Within r2SCAN+rVV10, a surface O atom (bonded to 3 Hf, and to B of the adsorbate; 3.0 Å below the adsorbate-free surface's top heavy atom) beside intact adsorbed BCl3 on am-HfO₂ with a surface F concentration of 6.7 at./nm² (adsorption density 0.84 nm⁻²) (remark: one small patch, and a learned potential made the glass; the surface is metastable, as it has a lower form) is found to have a shortest bond length O-Hf of 2.23 Å, a longest bond length O-Hf of 2.36 Å and a bond length O-B (to the adsorbate) of 1.45 Å.